{"compound": "triclinic Ce3LiO16P4", "space_group": "P1", "method": "r2SCAN+U", "Ce 5d PDOS per atom integrated over occupied states": 1.3, "centre of gravity of the occupied Ce 5d states with respect to the top of the valence band [eV]": -5.14, "Ce 4f PDOS per atom integrated over occupied states": 0.9, "centre of gravity of the occupied Ce 4f states with respect to the top of the valence band [eV]": -1.85, "P 3p PDOS per atom integrated over occupied states": 1.0, "centre of gravity of the occupied P 3p states with respect to the top of the valence band [eV]": -6.45}
{"compound": "monoclinic NaNpS4Tl2", "space_group": "P2/m", "method": "r2SCAN+rVV10", "average Bader volume of Na [Å3]": 9.0, "average Bader volume of Tl [Å3]": 29.2, "average Bader volume of Np [Å3]": 18.5, "average Bader volume of S [Å3]": 29.2}